Calculated properties

| Compound | Symmetry | System | Functional | Remark | Surface formation energy [J m-2] |
|---|---|---|---|---|---|
| Ga5N2P2As(11-20) surface | R3m, #160 | t_film = 7.2 Å | PET-OMAD-S (machine-learned potential) | - | 0.46 |
| orthorhombic zinc germanium nitride(100) surface | - | t_film = 13.6 Å | DFT-LDA | doubtful: it includes the strain energy of another functional's geometry | 2.08 |
| cobalt aluminide(010) surface | C2/m, #12 | t_film = 3.9 Å | DFT (PBE) | - | 1.96 |
| L12 Au3Ni(111) surface | - | t_film = 6.9 Å | PET-OMAD-S (machine-learned potential) | - | 1.18 |
| Mn2ZnAl(110) surface | P4/mmm, #123 | t_film = 3.8 Å | DFT-LDA | doubtful: it includes the strain energy of another functional's geometry | 2.16 |
| FeAs2 | Pnnm | (010) surface, 17.6 Å film | rSCAN | doubtful: it includes the strain energy of another functional's geometry | 1.40 |
| TiTaC | R3m | (11-20) surface, 7.7 Å film | PET-OMat-S (machine-learned potential) | - | 2.95 |
| TiGeO4(001) surface | P-42_1m, #113 | t_film = 11.8 Å | DFT (PBE) | doubtful: it includes the strain energy of another functional's geometry | 1.81 |